{"compound": "amorphous InGaZnO4 of low density (5.53 g/cm³)", "system": "O atom (neighbours Ga at 1.90 Å (which has 4 O), Zn at 1.96 Å (5 O), In at 2.07 Å (4 O); 2.66 Å from the defect) at an O vacancy (charge 0; the missing O was bonded to 4 In; nearest metals In at 2.0 Å, In at 2.1 Å, In at 2.5 Å, In at 2.5 Å and Ga at 3.5 Å)", "method": "HSE06 on r2SCAN geometries", "remark": "such values missed their lab check; a learned potential made the glass", "¹⁷O quadrupolar coupling constant C_Q [MHz]": 4.41, "electric field gradient asymmetry parameter": 0.53}